{"compound": "Ge(100)-(2×1), with one Cl on each dimer atom", "system": "etch step (*Ge)2GeCl2 + HCl(g) → (*Ge)GeCl3 + *GeH (HCl breaking the Ge-Ge back bond; once the site has reacted with 1 HCl), 1.28 nm² cell", "method": "r2SCAN+rVV10", "remark": "includes the strain of a crowded layer", "length of the new Ge-Cl bond in the product [Å]": 2.16, "length of the new Ge-H bond in the product [Å]": 1.53}